formula  symmetry  case  theory  remark  result
bare Ir(111)  -  N atom (in C2H6N; bonded to 2 C, and to Ir of the surface) of reacted Sn(NMe2)4 (split into C6H18N3Sn (on Ir) and C2H6N (on Ir)), coverage 0.98 per nm²  r2SCAN ΔSCF on r2SCAN+rVV10 geometries  its lab check passed, but had no case like this; other products may be lower  N 1s core-level binding energy (CLBE, Fermi-level reference, aligned to one measured peak) 397.43 eV
CoSi  P2₁3, cubic  free-standing (100) slab, 0.66 nm thick,, 12-atomic-layer slab, both surfaces Co/Si-terminated and cut 0.87 Å above the next Co/Si layer, ordered O adlayer on the top surface at 5.2 atoms/nm²  r2SCAN  this method missed its lab check on elements' work functions; magnetic here, unlike the bulk, perhaps spuriously  WF (avg. of top and bottom faces) 4.90 eV
polar orthorhombic (Pca21) ZrO2 with Sr on 3.12% of the cation sites and compensating vacancies on 1.56% of the O sites  -  (111) film at -2% biaxial strain, one quasi-random Zr31SrO63 cell, uniform polarization reversal with the polar and spacer layers swapping roles  r2SCAN+rVV10  -  volume per cation at the transition state 33.82 Å³; calculated VBM–CBM gap (at the transition state) 4.06 eV
Cr interstitial inside the layer of free-standing monolayer 2H-MoSe₂  -  -  dielectric-dependent range-separated hybrid r2SCAN  -  stable charge state at midgap Fermi level 0.00 e; most positive thermodynamically stable charge 2 e; minimum stable charge state -1 e